First-principles data

ordered Al0.5Ga0.5Sb (P4/mmm); r²SCAN; calculated VBM–CBM gap: 0.0 eV
CuPt2Co5 (P3m1), under biaxial strain of +1.5% in the (0001) plane, other dimensions fixed; LDA; density of states N(E) averaged over approximately EF ± 0.2 eV: 0.942 states/eV per atom; near-EF spin polarization: -60.04 %; highest spin moment of any atom: 1.843 Bohr magnetons
ordered Sc0.75Al0.25N (C2/m), (001) biaxial strain, ε = -2.4%; HSE06; calculated direct band gap: 2.526 eV
FeCeSi (P4/nmm); PBEsol; cell volume per atom: 17 A^3/atom